Computed values

Crystal & Symmetry & Case & Functional & Remark & Result \\
\hline
AgAu intermetallic & Pmma, #51 & - & r2SCAN-L & - & volume 17.9 Å³/atom \\
weberite-type Gd$_3$NbO$_7$ & C222$_1$, #20 & - & r2SCAN meta-GGA & - & largest spin moment on one atom 6.751 μB \\
Cs$_2$NaCoC$_6$N$_6$ & Fm$\bar{3}$m, #225 & - & WC & doubtful & electron effective mass 6.34 m_e \\
LiCdCl3 & C2/m & - & PET-MAD-S 1.6+D3(BJ) (machine-learned potential) & - & formation energy -1.62 eV/atom \\
TeSO4 & C2/c & at 2 GPa & HSE06+D3 & - & lattice constant a 7.504 Å; lattice constant b 11.55 Å; lattice constant c 5.164 Å; density 3.600 g/cm³; mean distance to the nearest neighbour 1.664 Å; shortest distance from S to its first shell of neighbours 1.431 Å \\
Hg$_2$BeSeTe$_2$ & P3m1, #156 & - & DFT (PBEsol) & - & formation energy -0.15 eV/atom \\
V$_3$GaC$_2$ (vanadium gallium carbide) & P6$_3$/mmc, #194 & - & DFT-LDA & doubtful: it includes the strain energy of another functional's geometry & formation energy -0.59 eV/atom \\
In$_4$Al$_3$N$_7$ (indium aluminum nitride) & R3m, #160 & - & CAM-B3LYP+SOC & - & calculated smallest direct gap 5.436 eV \\
Fe$_3$PdNi$_{12}$ intermetallic & P4/mmm, #123 & - & r2SCAN meta-GGA & - & bulk modulus 208 GPa \\
PbHg$_3$S$_2$Se$_2$ & Pmm2, #25 & Aem2 site ordering & PET-OMAD-S (machine-learned potential) & - & energy relative to the Fmm2 order -3.036 meV/atom \\
Si9C7 & P3m1 & on the lattice of Ge9C7 & HSE06 hybrid DFT & doubtful: a control may not isolate what it is meant to, or may not be quite as described & density of states within about 0.4 eV of the Fermi level 0.141 states/eV per atom \\
Ca$_2$MgAg$_4$Al$_3$ intermetallic & P$\bar{4}$m2, #115 & - & PET-MAD-S 1.6 (machine-learned potential) & - & shear modulus (Hill average) 16.57 GPa; Young's modulus (Hill average) 45.50 GPa; elastic constant C11 76.39 GPa; elastic constant C12 42.56 GPa; elastic constant C13 57.53 GPa; elastic constant C33 74.72 GPa \\
InAl$_3$BN$_5$ & R3m, #160 & - & HSE06 hybrid DFT & - & lattice constant a 3.077 Å; lattice constant c 38.16 Å; density 4.403 g/cm³; mean distance to the nearest neighbour 1.802 Å \\
HfVPd10 & C2/m & - & BEEF-vdW & - & density of states within about 0.4 eV of the Fermi level 0.861 states/eV per atom; spin polarisation near the Fermi level 26.93 %; largest spin moment on one atom 1.360 μB \\
In$_3$As$_2$Sb & Immm, #71 & biaxially strained by +2% in the (001) plane & r2SCAN meta-GGA & - & longest distance from As to its first shell of neighbours 2.991 Å; strain normal to the (001) plane -1.901 % \\
Cd2MgS3 & I4/mmm & - & DFT (PBEsol) & - & volume 19.1 Å³/atom \\
ZnNiN (zinc nickel nitride) & P4/mmm, #123 & - & DFT (PBEsol) & without LO-TO splitting & highest zone-center phonon 822 cm-1 \\
MgGeTe$_2$ & P4/mmm, #123 & - & SCAN+rVV10 & - & calculated band gap 0.00 eV \\
MgZn5S6 & C222 & - & r2SCANh & - & calculated band gap 3.59 eV \\
EuLaPd$_2$As$_2$ (europium lanthanum palladium arsenide) & P$\bar{3}$m1, #164 & - & PET-OMat-S (machine-learned potential) & - & volume 22.6 Å³/atom \\
CrFeH (chromium iron hydride) & Pmma, #51 & biaxially strained by +1.5% in the (100) plane & r2SCAN meta-GGA & - & longest distance from Cr to its first shell of neighbours 1.872 Å; strain normal to the (100) plane -0.879 % \\
Hg2Mg3S4Se & R3m & +3% shear strain between [11-20] and [0001] & r2SCAN meta-GGA & - & hole mass (harmonic mean over directions) 0.361 m_e; energy relative to the unstrained cell 1.058 meV/atom; shear stress 0.462 GPa \\
C$_{18}$H$_{12}$N$_4$ & P$\bar{1}$, #2 & - & PBEsol+D3 & - & electron effective mass 1.37 m_e \\
Hg$_2$Cd$_5$S$_4$Se$_3$ & R3m, #160 & - & PET-OMAD-S (machine-learned potential) & - & bulk modulus 55 GPa \\
SnPbCd$_2$Br$_4$I$_4$ & P$\bar{1}$, #2 & +2.25% biaxial strain parallel to (100), zero out-of-plane strain & r2SCAN+rVV10+SOC & - & electron effective mass 0.65 m_e \\
rhombohedral UCdO$_4$ & - & biaxially strained by +3% in the (0001) plane & r2SCAN meta-GGA & - & lowest optical phonon at the zone centre (negative if imaginary) 89.14 cm⁻¹; mean electronic relative permittivity 6.255; long-wavelength refractive index (mean over directions) 2.501; birefringence (extraordinary less ordinary index) -0.265 \\
Sc6CuTeSe & P-62m & - & DFT (PBEsol) & - & density of states within about 0.4 eV of the Fermi level 1.122 states/eV per atom \\
Pd$_2$Cu$_{13}$ intermetallic & P$\bar{1}$, #2 & biaxially strained by +1.5% in the (001) plane & PET-OMat-S (machine-learned potential) & - & energy relative to the unstrained cell 2.684 meV/atom; mean in-plane stress, positive in tension 2.233 GPa \\
B19 TiAu & Pmma & -0.75% uniaxial strain along [010] & LDA (VWN) & - & magnetic moment 0.20 μB/atom \\
SbTe2 & C2/m & on the lattice of AsTe2 & HSE06 hybrid DFT & - & calculated band gap 0.00 eV \\
KTlCdSnSe4 & I222 & - & r2SCAN meta-GGA & - & volume 28.8 Å³/atom \\
AlGa$_3$Se$_4$Te$_2$ & Cm, #8 & - & DFT (PBEsol) & - & hole mass (harmonic mean over directions) 0.731 m_e \\